DFT results

[r2SCAN] K2RuO2F4 (C2/m, No. 12): NN Ru–O separation = 1.71 Å, NN Ru–F separation = 1.98 Å, NN K–F separation = 2.82 Å
[r2SCAN] Rb2ZnSn (Cmcm, No. 63): NN Zn–Sn separation = 2.58 Å, nearest-neighbour spacing d(Rb–Rb) = 3.80 Å